YRuO4 in P21/c, (001) surface, 3.6 Å film; optB88-vdW (remark: doubtful: it includes the strain energy of another functional's geometry); surface energy γ: 1.29 J m-2
MoFr2OCl5 in I4mm, No. 107, (100)-oriented surface, 7.3 Å slab; GGA-PBEsol; surface energy γ: 0.09 J m-2